Calculations on Co on In's site in bixbyite In2O3 (space group Ia-3) (charge 0, spin 2, on the In site with 6 O at a mean 2.18 Å, about S6 symmetry) with r2SCAN on HSE06 geometries yield a total spin population on the Co atoms of 3.10 electrons, a total spin population on the In atoms of 0.03 electrons and a total spin population on the O atoms of 0.87 electrons.

Calculations on interstitial Co in monoclinic HfO2 (space group P21/c) (charge +2, spin 1/2, about Ci symmetry) with r2SCAN on HSE06 geometries yield a total spin population on the Co atoms of 1.01 electrons, a total spin population on the Hf atoms of 0.00 electrons and a total spin population on the O atoms of -0.01 electrons.

With DD-PBE0 on HSE06 geometries, we obtain for a substitutional cobalt impurity at the zinc site in wurtzite ZnO (space group P6_3mc) (defect charge +1, total spin 2, approximate point group Cs) a total spin population on the Co atoms of 3.13 electrons, a total spin population on the O atoms of 0.82 electrons and a total spin population on the Zn atoms of 0.06 electrons.

With HSE06, we obtain for cobalt in an interstitial position in wurtzite GaN (q = +2, S = 3/2, approximately C_3v symmetry) a total spin population on the Co atoms of 2.53 electrons, a total spin population on the Ga atoms of 0.04 electrons and a total spin population on the N atoms of 0.43 electrons.